Simulation summary

Ca4Se3Te in I4/mmm was studied in DFT-LDA, where its calculated smallest direct gap equals 1.751 eV.
MgCaS2 in R-3m was studied in TASK, where its calculated smallest direct gap equals 5.071 eV.